crystal	system	functional	remark	result
gas-phase reaction Mo(CO)5 + Si(NH2)4 → MoH(NHSi(NH2)3)(CO)5	second reactant: a molecular model of an amino group; surface modeled: silicon nitride	ωB97X-D3(BJ)	the path may end in a higher isomer of the product	separation in the product of the hydrogen and nitrogen atoms whose bond was cleaved 3.71 Å; Mo-H Mayer BO (bond formed, product) 0.67
the transition state of the gas-phase protolysis SiH(N(CH3)2)3 + PH3 → CH3N(CH3)SiH(PH2)N(CH3)CH3 + HN(CH3)2	singlet path	ωB97X-D3(BJ)	-	d(H–N) of the forming bond 1.07 Å; MBO of the forming H–N bond 0.74